Simulation summary

Formula & Space group & Case & Functional & Vibrational energy ħω of I in the fixed host (lowest of three modes) [meV] & Vibrational energy ħω of I in the fixed host (middle of three modes) [meV] & Vibrational energy ħω of I in the fixed host (highest of three modes) [meV] \\
\hline
RuSi & Pm-3m & one I atom captured by the Si monovacancy, iodine with 8 Ru and 6 Si in its coordination shell & DFT (r2SCAN) & 23 & 23 & 23 \\